Computed values

formula & case & theory & remark & energy of the transition state less that on the clean surface, both relative to the gas [eV] \\
\hline
SiH₄* dissociation to SiH₃* + H* on F/Mo(110) with 7.1 F atoms/nm² & periodic surface cell of 1.12 square nanometres & RPBE//rev-vdW-DF2 & the layer rearranges into a higher form than its reference, and a lower one may exist; the clean surface's value is doubtful & 1.07 \\
reaction Ru(tmm)(CO)3* → Ru(CH2C(CH)CH2)(CO)3* + H* on Ru(0001) precovered with 3.1 tmm per nm² & 1.59 nm² cell, tmm: trimethylenemethane & r2SCAN+rVV10//rev-vdW-DF2 & the same calculation in rev-vdW-DF2 missed its lab check on clean surfaces' barriers; it binds differently on the clean surface & 3.80 \\
the reaction H2* + Cl* → HCl* + H* on Rh(111) precovered with 6.0 I per nm² & 1.01 nm² cell & rev-vdW-DF2 & this method missed its lab check on clean surfaces' barriers; DFT didn't follow the whole path; it binds differently on the clean surface; the clean surface's value is doubtful & 0.37 \\